Sc₆Ni₂Pt (space group Immm, #71); r2SCAN meta-GGA; imaginary dielectric function ε_2 (interband only) at 0.5 eV: 63; imaginary dielectric function ε_2 (interband only) at 0.75 eV: 39; imaginary dielectric function ε_2 (interband only) at 1 eV: 27; imaginary dielectric function ε_2 (interband only) at 1.25 eV: 27; imaginary dielectric function ε_2 (interband only) at 1.5 eV: 27; imaginary dielectric function ε_2 (interband only) at 2 eV: 21
Ta₂MoCo (space group P4/mmm, #123); r2SCAN meta-GGA; imaginary dielectric function ε_2 (interband only) at 3 eV: 21; imaginary dielectric function ε_2 (interband only) at 5 eV: 15
PrOsPO (space group P4/nmm, #129); r2SCAN meta-GGA; imaginary dielectric function ε_2 (interband only) at 0.5 eV: 0.84; imaginary dielectric function ε_2 (interband only) at 0.75 eV: 2.9; imaginary dielectric function ε_2 (interband only) at 1 eV: 3.6; imaginary dielectric function ε_2 (interband only) at 1.25 eV: 3.5; imaginary dielectric function ε_2 (interband only) at 1.5 eV: 3.9; imaginary dielectric function ε_2 (interband only) at 2 eV: 12
TlAg₆O₈(NO₃) (space group Fmm2, #42); r2SCAN meta-GGA; imaginary dielectric function ε_2 (interband only) at 0.5 eV: 20; imaginary dielectric function ε_2 (interband only) at 0.75 eV: 8.4; imaginary dielectric function ε_2 (interband only) at 1 eV: 2.8; imaginary dielectric function ε_2 (interband only) at 1.25 eV: 1.5; imaginary dielectric function ε_2 (interband only) at 1.5 eV: 0.88; imaginary dielectric function ε_2 (interband only) at 2 eV: 4.3